Simulation summary

cubic Sc2PdAg [Fm-3m, no. 225] | r²SCAN | density: 6.70 g/cm3 | signed distance to the hull of all other phases (positive above): 13 meV per atom | crystal binding energy relative to isolated atoms: 4.33 eV/atom | electronic DOS g(E_F): 0.71 per eV per atom
UCo4B [P6/mmm] | r²SCAN | enthalpy of formation: -0.20 eV/atom